DFT results

crystal; symmetry; system; functional; remark; result
Al2Se5; #87; uniaxial ε_[100] = +2%, ε⊥ = 0; DFT (PBEsol); -; "energy relative to the unstrained cell 1.656 meV/atom; uniaxial stress, positive in tension 1.093 GPa"
TaVAsP; Imm2; -; DFT (r2SCAN); -; volume 15.3 Å³/atom
In3Ga3As4Sb2; #156; -; DFT (r2SCAN); without LO-TO splitting; highest zone-center phonon frequency 257 cm-1
Ni4AgSb; #12; -; SOGGA11; -; volume 14.3 Å³/atom
Ba2SrZn; P4/mmm; -; WC; -; volume 43.4 Å³/atom
La2Co8AlGa; Immm; -; SevenNet-l3i5 (machine-learned potential); doubtful: it relaxed to a cell whose proportions differ from the given one's by over 8%; "shear modulus (Hill average) 39.22 GPa; Young's modulus (Hill average) 105.2 GPa; highest zone-centre vibration of the computed cell 320.0 cm⁻¹; energy of mixing from LaCo4Al and LaCo4Ga in the Cmmm structure -0.093 meV/atom; Poisson's ratio (Hill average) 0.341; longitudinal speed of sound in a polycrystal 4.536 km/s"
BaAl2TiO6; #148; -; hybrid DFT (HSE06); -; mean electron effective mass 2.32 m_e
LaY2LuO6; #156; under biaxial strain of -1.5% in the (0001) plane; vdW-DF2; doubtful: the cell isn't fully relaxed; "energy relative to the unstrained cell 5.453 meV/atom; mean in-plane stress, positive in tension -3.840 GPa"